Simulation summary

compound & space group & case & method & G/A (ballistic) across (001) [×10¹⁵ S/m²] & G/A (ballistic) across (100) [×10¹⁵ S/m²] & G/A (ballistic) across (110) [×10¹⁵ S/m²] & G/A (ballistic) across (101) [×10¹⁵ S/m²] & G/A (ballistic) across (111) [×10¹⁵ S/m²] \\
\hline
tetragonal HfCuGe$_2$ & P4/nmm, tetragonal & r2SCAN-relaxed structure & PBEsol & 0.415 & 0.602 & 0.551 & 0.584 & 0.549 \\